First-principles data

According to r²SCAN, monoclinic RuSi$_{2}$O$_{6}$ (P2$_{1}$) has an enthalpy of formation of -2.35 eV atom⁻¹.

According to r2SCAN+rVV10, trigonal ScWP$_{2}$ (P3) has an enthalpy of formation of -0.90 eV atom⁻¹.

According to r2SCAN+U, NiWSiO6 (P1) has an enthalpy of formation of -2.29 eV atom⁻¹.

According to r2SCAN+U, trigonal LiBa$_{4}$MnW$_{2}$O$_{12}$ (P3m1) has an enthalpy of formation of -2.75 eV atom⁻¹.